Computed values

cyclo[CH2CH2CH2CHCH] adsorbate on the Al-terminated (10-11) surface of Ni2Al3 by detailed balance with unit sticking on rev-vdW-DF2 (remark: this method missed its lab check on binding energies) => base-10 logarithm of the desorption rate constant in s⁻¹ at 200 °C 0.6, base-10 logarithm of the desorption rate constant in s⁻¹ at 300 °C 3.6, base-10 logarithm of the desorption rate constant in s⁻¹ at 400 °C 5.6
Rh(acac)(cod) adsorbed on Rh(100), acac: acetylacetonate, cod: 1,5-cyclooctadiene by detailed balance with unit sticking on optB88-vdW//rev-vdW-DF2 (remark: the same calculation in rev-vdW-DF2 missed its lab check on binding energies; some starts fell apart, so it may be short-lived) => base-10 logarithm of the desorption rate constant in s⁻¹ at 200 °C -15.3, base-10 logarithm of the desorption rate constant in s⁻¹ at 300 °C -9.2, base-10 logarithm of the desorption rate constant in s⁻¹ at 400 °C -4.9
Al(N(CH3)2)2(Me-amd) adsorbed on Al-terminated NiAl(100), Me-amd: N,N'-dimethylacetamidinate by detailed balance with unit sticking on RPBE//rev-vdW-DF2 (remark: the same calculation in rev-vdW-DF2 missed its lab check on binding energies) => base-10 logarithm of the desorption rate constant in s⁻¹ at 200 °C 7.2, base-10 logarithm of the desorption rate constant in s⁻¹ at 300 °C 10.0, base-10 logarithm of the desorption rate constant in s⁻¹ at 400 °C 11.9